HSE gives tetragonal cobalt gallium selenide CoGa2Se4 in I-42m, tetragonal (biaxial ε∥ = +1.5%, (001) plane) an εzz (z normal to the (001) plane) of -1.397 %. r²SCAN gives hexagonal zirconium copper germanide ZrCuGe in P63/mmc, hexagonal a lowest zone-center optical phonon frequency (negative if imaginary) of 76.86 cm-1. GGA-PBEsol gives CuSn2 in I4/mcm (on the lattice of AgSn2) a mean nearest-neighbor separation of 2.919 Å and an average Cu-site bond length (10 nearest neighbors) of 2.936 Å. N12-SX predicts that tetragonal calcium iridium hydride Ca2IrH5 in I4mm, tetragonal (in the unit cell of Sr2IrH5) has a calculated Eg of 1.65 eV. optB88-vdW predicts that Ca2NiPdIn4 in Amm2 has a DOS within ~0.2 eV of EF of 0.432 states/eV per atom. r2SCAN+D3(BJ) predicts that orthorhombic Bi2S2BrCl in Pmm2, orthorhombic has a calculated Eg of 1.80 eV. rVV10 predicts that trigonal PtTeS in P3m1, trigonal (remark: doubtful: the cell and its end members may not have kept one structure) has an alloy formation enthalpy from the P-3m1 parent compounds PtS2 and PtTe2 of 42.08 meV per atom. GGA-PBEsol gives KLa2TaS4O2 in P-1 a Hill-averaged shear modulus GH of 25.43 GPa, a VRH-averaged elastic modulus E of 65.28 GPa, a ν (Hill average) of 0.284, a speed of sound (longitudinal, polycrystalline) of 4.143 km/s and a transverse wave speed cT in a polycrystalline solid of 2.277 km/s. GGA-PBEsol predicts that cubic yttrium zirconium oxide Y3ZrO in Pm-3m, cubic has a formation energy from the elements of -1.14 eV atom⁻¹. r2SCAN+rVV10 gives tetragonal SnZn2GeP4 in I-4, tetragonal a calculated minimum vertical band gap of 1.582 eV. EAM (force field) gives trigonal intermetallic Ta4W2Ti3 in P-3m1, trigonal (remark: without LO-TO splitting) a maximum zone-center phonon frequency (no LO-TO splitting) of 265 cm-1. r²SCAN predicts that rhombohedral vanadium gallium carbide V2GaC in R3m, rhombohedral has a DOS within ~0.2 eV of EF of 0.527 states/eV per atom and an average electron speed at the Fermi level of 3.273 10⁵ m/s. DFT-LDA predicts that SrCaAu2Ga2 in P-3m1 (remark: doubtful: it includes the strain energy of another functional's geometry) has a formation energy from the elements of -0.69 eV atom⁻¹. r²SCAN predicts that tetragonal calcium gold silver germanide CaAuAgGe2 in I-4m2, tetragonal has a lowest zone-center optical phonon frequency (negative if imaginary) of 47.30 cm-1. HSE predicts that tetragonal scandium niobium arsenide ScNbAs in P4/nmm, tetragonal has a calculated Eg of 0.00 eV. MACE-MPA-0 (machine-learned potential) predicts that orthorhombic Sn2Pb2Se3Te in Pmmm, orthorhombic has a formation energy from the elements of -0.46 eV atom⁻¹. HSEsol gives BaAuSn in P63/mmc a B0 of 48 GPa. LAK predicts that rhombohedral zirconium indium nitride Zr2InN in R3m, rhombohedral has a DOS within ~0.2 eV of EF of 0.416 states/eV per atom and an average electron speed at the Fermi level of 4.399 10⁵ m/s. GGA-PBEsol gives triclinic Bi3In2SbTe2 in P1, triclinic an atomic volume of 31.4 Å³/atom. r2SCAN+D3(BJ) gives monoclinic rubidium potassium gold arsenide RbKAuAs in P21/m, monoclinic a calculated minimum vertical band gap of 1.217 eV. MS-B86bl gives PbP2Te4 in R-3m an electron band mass of 0.10 mₑ. vdW-DF gives orthorhombic tantalum titanium vanadium silicide TaTiVSi6 in Fmm2, orthorhombic an atomic volume of 14.6 Å³/atom. HSE gives CaTaP2 in R-3m a calculated Eg of 0.00 eV. CHGNet 0.3.0 (machine-learned potential) gives rhombohedral barium bismuth niobium oxide Ba2BiNbO6 in R-3, rhombohedral an atomic volume of 16.4 Å³/atom. GGA-PBEsol predicts that orthorhombic Al2Ga3AsSb4 in Imm2, orthorhombic (under uniaxial strain of +1.5% in the [010] direction, other dimensions fixed) (remark: without LO-TO splitting) has a maximum zone-center phonon frequency (no LO-TO splitting) of 333 cm-1. TPSS gives tetragonal intermetallic Mo2Ga in I4/mmm, tetragonal an atomic volume of 15.3 Å³/atom. M08-HX predicts that cubic sodium magnesium antimonide NaMgSb in F-43m, cubic has a calculated Eg of 3.56 eV. HSE gives PbSb2O6 in C2/m a lowest zone-center optical phonon frequency (negative if imaginary) of 33.35 cm-1. In the lab, ZrSe2 (phase not stated) shows a band gap of 1.2 eV (single crystal, 298 K, indirect, E perpendicular to c, optical transmission). HISS gives monoclinic zirconium selenide ZrSe2 in P21/m, monoclinic a calculated Eg of 1.61 eV. WC predicts that cubic intermetallic PtAg3 in Pm-3m, cubic (under uniaxial strain of +2% in the [001] direction) has a DOS within ~0.2 eV of EF of 0.330 states/eV per atom, an average electron speed at the Fermi level of 8.644 10⁵ m/s, a ΔE vs. the undeformed cell of 1.063 meV per atom and a uniaxial stress σ (positive in tension) of 1.235 GPa. SevenNet-l3i5 (machine-learned potential) gives tetragonal intermetallic ZrTiZn in P4/mmm, tetragonal a B0 of 102 GPa. r2SCAN+D4+SOC predicts that tetragonal ZnAg2SiTe4 in I-42m, tetragonal has a hole conductivity effective mass (directional harmonic mean) of 0.120 mₑ.